Formula, Case, Theory, Distance from O to B (the 4 nearest B) [Å], Stretching force constant between O and B (the 4 nearest B) [eV/Å²], Distance from O to N (the 6 nearest N) [Å], Stretching force constant between O and N (the 6 nearest N) [eV/Å²]
zinc-blende BN, "oxygen at an interstitial site, charge state -2", HSE06 hybrid DFT, 1.47, 7.7, 1.99, 21.5